- the gas-phase dissociation MoCl3Br2 → MoCl3Br + Br: ωB97M-V//ωB97X-D3(BJ) (remark: not checked against measurements) bond dissociation energy at 0 K 0.99 eV
- bare Si(100) slab with p(2×2) dimer buckling, surface Si atom (bonded to 3 Si, and to O of the adsorbate; 0.5 Å below the adsorbate-free surface's top heavy atom) beside intact adsorbed MeOH, areal coverage of 0.85 per square nanometer: r2SCAN+rVV10 shortest bond length Si-Si 2.35 Å, longest bond length Si-Si 2.39 Å, bond length Si-O (to the adsorbate) 1.90 Å
- cyclo[CH(SiH2)CHCHCHCH] adsorbed on Si-terminated C54-TiSi2(111): rev-vdW-DF2 shortest bond from adsorbate Si to surface Si 2.31 Å, shortest bond from adsorbate Si to surface Ti 2.83 Å, shortest bond from adsorbate H to surface Ti 1.95 Å, longest Si-H bond length within the adsorbate 1.57 Å, Si-C bond length within the adsorbate 1.93 Å, longest C-C bond length within the adsorbate 1.49 Å
- gaseous GeBr3I, name: tribromoiodogermane: ωB97M-V without VV10//ωB97X-D3(BJ) (remark: not checked against measurements) mean static electronic polarizability 19.4 Å³